{"formula": "CuAgP4", "sg": "P2_1", "case": "temperature: 300", "xc": "derived from AMSET without the carriers' screening of phonons (r2SCAN's bands fitted to HSE06's, with spin-orbit coupling), and from the phonons' Boltzmann equation (r2SCAN)", "figure of merit zT at 600 K and optimal hole doping, with κ_l scaled from its 300 K value": 4.11}